DFT results

compound	space group	method	result
NbVRu₂Sb₂	Pm	r2SCAN	valence-band hole effective mass at an angle of 4° to the reciprocal axis c* 0.70 m_e; mh at 4° to [100] 0.76 m_e; hole effective mass along the b axis 0.82 m_e
HgS (mercury sulfide)	Pmn2₁	r2SCAN+rVV10	hole effective mass along the c axis 0.52 m_e; hole effective mass along a 0.69 m_e; hole effective mass along the b axis 3.8 m_e
TiH₂Cl₃	P6₃/mmc	r2SCAN+U+rVV10	hole eff. mass (ab plane) 12 m_e; hole effective mass along the c axis 0.96 m_e
SrInSnH	P3m1	r2SCAN+rVV10	hole eff. mass (ab plane) 0.13 m_e; hole effective mass along the c axis 0.72 m_e
K₂Mg(SO₄)₂·2H₂O	P-1	r2SCAN	mh at 13° to [100] 4.0 m_e; valence-band hole effective mass at an angle of 13° to the reciprocal axis c* 8.9 m_e; hole effective mass at 17° from the b axis 30 m_e
Sr₂EuSbO₆	P2₁/c	r2SCAN	hole effective mass along the b axis 2.6 m_e; mh* (24° from a*) 2.8 m_e; m*h (5° off [10−1]) 4.8 m_e
La2CuCoO6	P21/c	r2SCAN+U	hole effective mass along a 0.42 m_e; hole effective mass along the b axis 0.44 m_e; mh* (⊥ ab plane) 8.0 m_e
Rh₂UO₆	P4₂/mnm	r2SCAN	hole eff. mass (ab plane) 2.1 m_e; hole effective mass along the c axis 1.6 m_e
Na₂DyMoO₄(PO₄)	Ibca	r2SCAN	hole effective mass along the b axis 10 m_e; hole effective mass along a 13 m_e; hole effective mass along the c axis 17 m_e
C₆H₆N₂OS₂	P2₁	r2SCAN+rVV10	hole effective mass along the b axis 5.0 m_e; hole effective mass along the c axis 7.4 m_e; mh* (⊥ bc plane) 46 m_e
CsScNpS₅	Cmcm	r2SCAN+rVV10	hole effective mass along a 0.28 m_e; hole effective mass along the c axis 1.0 m_e; hole effective mass along the b axis 14 m_e
LiAgPbBr₄	Imma	r2SCAN+rVV10	hole effective mass along the b axis 1.9 m_e; hole effective mass along the c axis 2.4 m_e; hole effective mass along a 5.8 m_e